First-principles data

formula & system & method & shortest O-Zr bond length between adsorbate and surface [Å] & largest Δr(C–O) upon adsorption [Å] & largest Δr(O–H) upon adsorption [Å] \\
\hline
EtOH adsorbed on hydroxylated monoclinic ZrO2(-111), with 2.3 terminal OH, 2.3 bridging OH and 2.3 H2O per nm² & intact molecule, surface coverage 0.75 nm^-2 & r2SCAN+rVV10 & 2.31 & 0.013 & 0.011 \\